r2SCAN+rVV10 run on supported Mn_3 cluster on bare TiC(100), lowest-energy 3D or upright configuration finished: shortest Mn-Mn internuclear distance in the cluster = 2.60 Å, closest contact with a surface C atom = 1.97 Å, overall charge state of the cluster from Bader charge analysis = 0.80 e, net spin magnetisation of the cluster by Hirshfeld partitioning = 4.2 Bohr magnetons, cluster–substrate binding energy excluding the relaxation of the detached cluster (positive = bound) = 5.04 eV
r2SCAN+rVV10 run on supported Mn_5 cluster on bare MgO(100), lowest-energy flat-lying configuration finished: shortest Mn-Mn internuclear distance in the cluster = 2.59 Å, closest contact with a surface O atom = 2.09 Å, overall charge state of the cluster from Bader charge analysis = -0.05 e, net spin magnetisation of the cluster by Hirshfeld partitioning = 5.0 Bohr magnetons, cluster–substrate binding energy excluding the relaxation of the detached cluster (positive = bound) = 4.32 eV
r2SCAN+rVV10 run on Mn5 adsorbed on clean wurtzite ZnO(10-10), lowest-energy flat-lying configuration (remark: the flat form isn't level) finished: shortest Mn-Mn internuclear distance in the cluster = 2.62 Å, closest contact with a surface O atom = 1.92 Å, overall charge state of the cluster from Bader charge analysis = 2.22 e, net spin magnetisation of the cluster by Hirshfeld partitioning = 4.6 Bohr magnetons, cluster–substrate binding energy excluding the relaxation of the detached cluster (positive = bound) = 9.06 eV
r2SCAN+rVV10 run on Mn_4 on F-terminated TiN(111), F filling every site of the next N layer, lowest-energy flat-lying configuration (remark: the program warned about an electronic state; an idealized termination) finished: shortest Mn-Mn internuclear distance in the cluster = 2.65 Å, closest contact with a surface F atom = 2.22 Å, overall charge state of the cluster from Bader charge analysis = 1.07 e, net spin magnetisation of the cluster by Hirshfeld partitioning = 8.8 Bohr magnetons, cluster–substrate binding energy excluding the relaxation of the detached cluster (positive = bound) = 1.47 eV